Computed values

crystal; symmetry; theory; result
Fe8Co; I4/mmm; r²SCAN; "surface energy of the lowest termination of the easiest face 2.53 J/m²; work function of the lowest termination of the easiest face 4.91 eV"
CaIn5O8; R-3m; r²SCAN; surface energy of the lowest termination of the easiest face 0.56 J/m²
anti-ThCr2Si2-type BiGd2O2; -; r²SCAN; "surface energy of the lowest termination of the easiest face 0.82 J/m²; work function of the lowest termination of the easiest face 3.31 eV"
MgN5Ti4; Immm; r²SCAN; "surface energy of the lowest termination of the easiest face 1.35 J/m²; work function of the lowest termination of the easiest face 2.75 eV"
SrNi2As2; I4/mmm; r²SCAN; surface energy of the lowest termination of the easiest face 0.59 J/m²
OsScSi; Pnma; r²SCAN; surface energy of the lowest termination of the easiest face 1.62 J/m²
La2ZnO2; I4/mmm; r²SCAN; "surface energy of the lowest termination of the easiest face 0.54 J/m²; work function of the lowest termination of the easiest face 3.29 eV"
AlFe2Mn; I4/mmm; r²SCAN; "surface energy of the lowest termination of the easiest face 1.83 J/m²; work function of the lowest termination of the easiest face 4.21 eV"
MoPdZr2; P4/mmm; r2SCAN+rVV10; "surface energy of the lowest termination of the easiest face 1.73 J/m²; work function of the lowest termination of the easiest face 3.44 eV"
FeCo4; I4/m; r²SCAN; "surface energy of the lowest termination of the easiest face 2.43 J/m²; work function of the lowest termination of the easiest face 4.85 eV"
Th2OsGe; P21/m; r2SCAN+rVV10; "surface energy of the lowest termination of the easiest face 1.26 J/m²; work function of the lowest termination of the easiest face 2.87 eV"
Ga3Ni2Sr3; Cmcm; r²SCAN; surface energy of the lowest termination of the easiest face 0.44 J/m²
Ru2ScTa; Fm-3m; r²SCAN; "surface energy of the lowest termination of the easiest face 2.25 J/m²; work function of the lowest termination of the easiest face 2.39 eV"
ordered W0.625Mo0.375; P4/mmm; r2SCAN+rVV10; "surface energy of the lowest termination of the easiest face 3.45 J/m²; work function of the lowest termination of the easiest face 4.61 eV"
CuRh3Sc4; Im-3m; r²SCAN; surface energy of the lowest termination of the easiest face 1.38 J/m²
antiperovskite CSc3Sn; -; r²SCAN; "surface energy of the lowest termination of the easiest face 0.91 J/m²; work function of the lowest termination of the easiest face 3.50 eV"
Nb5S2Se2; C2/m; r2SCAN+rVV10; surface energy of the lowest termination of the easiest face 0.66 J/m²
Y3Te2; R-3m; r²SCAN; "surface energy of the lowest termination of the easiest face 0.46 J/m²; work function of the lowest termination of the easiest face 3.21 eV"
La5Te4Zn; I4/m; r2SCAN+rVV10; "surface energy of the lowest termination of the easiest face 0.64 J/m²; work function of the lowest termination of the easiest face 3.04 eV"
C2Y3; P-3m1; r2SCAN+rVV10; "surface energy of the lowest termination of the easiest face 0.67 J/m²; work function of the lowest termination of the easiest face 3.67 eV"
AgIn3Zr4; I4/mmm; r²SCAN; "surface energy of the lowest termination of the easiest face 1.31 J/m²; work function of the lowest termination of the easiest face 4.10 eV"
AlMnY; Imma; r2SCAN+rVV10; "surface energy of the lowest termination of the easiest face 1.21 J/m²; work function of the lowest termination of the easiest face 3.27 eV"
Nb3SiTe6; Pnma; r2SCAN+rVV10; "surface energy of the lowest termination of the easiest face 0.19 J/m²; work function of the lowest termination of the easiest face 4.97 eV"
Hf5Ir3; P6_3/mcm; r²SCAN; surface energy of the lowest termination of the easiest face 1.79 J/m²
GeTe3Y4; Cmmm; r2SCAN+rVV10; "surface energy of the lowest termination of the easiest face 0.50 J/m²; work function of the lowest termination of the easiest face 2.94 eV"
AlPa3; I4/mmm; r²SCAN; "surface energy of the lowest termination of the easiest face 1.52 J/m²; work function of the lowest termination of the easiest face 3.57 eV"
AsHfZr; Pnma; r²SCAN; "surface energy of the lowest termination of the easiest face 1.54 J/m²; work function of the lowest termination of the easiest face 3.94 eV"
TaFeGe; Pnma; r2SCAN+rVV10; "surface energy of the lowest termination of the easiest face 2.03 J/m²; work function of the lowest termination of the easiest face 4.55 eV"
AlGe3La3; Imm2; r2SCAN+rVV10; "surface energy of the lowest termination of the easiest face 0.98 J/m²; work function of the lowest termination of the easiest face 3.38 eV"
CuPd6Sc; Fm-3m; r²SCAN; "surface energy of the lowest termination of the easiest face 1.26 J/m²; work function of the lowest termination of the easiest face 5.00 eV"
Ge2Hf2Zr; P4/mbm; r²SCAN; "surface energy of the lowest termination of the easiest face 1.69 J/m²; work function of the lowest termination of the easiest face 4.00 eV"
Ac4GeTe3; Cmmm; r2SCAN+rVV10; "surface energy of the lowest termination of the easiest face 0.51 J/m²; work function of the lowest termination of the easiest face 2.58 eV"